DFT results

LaScNi2P2 [P-3m1]; r2SCAN meta-GGA; imaginary dielectric function ε_2 (interband only) at 3 eV 12; imaginary dielectric function ε_2 (interband only) at 5 eV 7.9
monoclinic C₁₀H₆Br₂Cl₄CuN₂ [C2/c]; r2SCAN+rVV10; electric field gradient V_zz at Cu -9.43 ×10²¹ V/m²; η_Q(Cu) 0.40; Cu quadrupolar coupling constant C_Q (absolute value) 50.2 MHz; position of the highest-frequency peak in the copper NQR spectrum 25.7 MHz; electric field gradient V_zz at N -5.09 ×10²¹ V/m²; η_Q(N) 0.27
cubic (NH₄)₂CrCl₆ [Fm3̄m]; HSE06 hybrid DFT; largest sphere-integrated Cr moment magnitude 2.02 μB
cubic perovskite rubidium lead trichloride; r2SCAN+rVV10; rigidity modulus 9.9 GPa; elastic modulus 26.3 GPa; Poisson ratio (ν) 0.33; calculated density 3.75 g/cm³; bulk modulus (K) 26.0 GPa; A_U 5.8